Q: What does DFT (PBEsol) give for a neutral Si vacancy in WSiC2 (space group P63mc) (32-atom cell, from the pure elements)?
A: The E$_{form}$ is 4.33 eV.

Task: estimate the PET-OMat-S (machine-learned potential) result for the neutral Ga vacancy in GaN (36-atom cell, Ga-rich).
Answer: E$_{form}$ 7.22 eV

Task: estimate the PBE+D3(BJ) result for a neutral S vacancy in 2H-TaS2 (space group P63/mmc) (24-atom cell, S-rich).
Answer: E$_{form}$ 2.95 eV

Task: estimate the PET-MAD-S 1.6+D3(BJ) (machine-learned potential) result for the neutral Se vacancy in tetragonal ordered HgSe$_{0.5}$S$_{0.5}$ (space group P$\bar{4}$m2) (32-atom cell, from the pure elements).
Answer: E$_{form}$ 1.95 eV